Computed values

Compound & Space group & System & Theory & Remark & Result \\
\hline
InGaZnO$_{4}$ in a low-density amorphous state at 5.24 g/cm³ & - & In atom (bonded to 4 O; 3.98 Å from the defect) at an O vacancy (charge 0; the missing O was bonded to 2 Ga and 1 Zn; nearest metals Zn at 1.5 Å, Ga at 1.5 Å, Ga at 2.6 Å, In at 3.3 Å and In at 3.8 Å) & LAK on r²SCAN geometries & such values missed their lab check, which had only other elements; a learned potential made the glass; includes a lasting rearrangement of the glass & ¹¹⁵In nuclear quadrupole coupling constant (C_Q) 333 MHz \\
SiO$_{2}$(101) surface (α-cristobalite) bearing 4.9 OH/nm² as single silanols & - & reaction O-MoOCl3* + H2S → O-MoOCl2(SH)* + HCl (co-reactant's ligand exchange; following O-H* + MoOCl4 → O-MoOCl3* + HCl; the grafted Mo is bonded to one O of the surface), 1.63 nm² simulation cell & transition-state theory on ωB97M-V//r²SCAN+rVV10 & r2SCAN+rVV10 missed its lab check on barriers; the products lie above the transition state & common logarithm of the rate constant in s⁻¹ for the adsorbed reactant to cross the barrier at 300 °C 6.8; common logarithm of the rate constant in s⁻¹ for the adsorbed reactant to cross the barrier at 400 °C 7.6 \\
SiMe4 adsorbed on bare monoclinic HfO2(-111) & - & coverage 0.76 × 10¹⁴ cm⁻², molecular state & RPBE-D3//r²SCAN+rVV10 & not checked against measurements & adsorption energy E$_{ads}$ (negative = exothermic) -0.56 eV \\
elementary step CHCHCHC* + * → CHCHC* + CH* on Ru(0001) & - & - & rev-vdW-DF2 & this method missed its lab check & activation barrier relative to the adsorbed reactant 0.83 eV \\
clean molybdenum (110) surface & - & MoOCl4 adsorbed on a full inhibitor layer of bis(dimethylamino)dimethylsilane (bound by SiMe2(NMe2)2 → SiC6H17N2* + ½ H2; 2.0 per nm²), 1.54 nm² periodic slab model & r²SCAN+rVV10 & the adsorbed precursor is ionized, so this holds only at about one per cell & shortest Cl–H distance between the molecule and an inhibitor (Cl in the molecule, H in the inhibitor) 2.64 Å; precursor Mo height above the top non-hydrogen atom of the undisturbed layer 0.9 Å; net charge of the adsorbed molecule by Bader charge analysis -0.92 e \\
diamond cubic Si & Fd-3m & Ge on Si's site next to interstitial N, charge 0, spin 1/2, about Cs symmetry, nucleus: Si with 1 N at 1.73 Å and 3 Si at 2.29 to 2.66 Å, with the most spin & DD-PBE0 on HSE06 geometries & the isotropic part lacks core polarization & ²⁹Si isotropic hyperfine coupling constant -139 MHz; anisotropic part b of the silicon-29 hyperfine interaction (where A∥ = a + 2b) -44.6 MHz \\
beta-Si3N4 & P63/m & interstitial Ag, in its lowest form at each charge & DD-r²SCAN & not checked against measurements & relaxation volume at charge -1, Fermi level at the top of the valence band 5.2 Å³; relaxation volume at charge -1, Fermi level at the bottom of the conduction band 3.0 Å³; slope of defect formation energy vs. (001) biaxial tensile strain, charge state -1, Fermi level at VBM -163 meV/%; rate of change of the formation energy with uniaxial-stress tensile strain along [100], q = -1, Fermi energy at the valence band edge, lowest value over orientations -133 meV/%; maximum strain derivative of the defect formation energy over orientations, uniaxial tension along [100], charge state -1, Fermi level at the VBM 5 meV/% \\